Simulation summary

zinc blende CdTe (space group F-43m), P_Te–H_i center, charge state 0, C_3v symmetry; HSE06 at r²SCAN's lattice (remark: the structure may be metastable in r2SCAN); length of the H–P bond at the defect center in a supercell of 64 lattice sites with single-k-point sampling 1.425 angstrom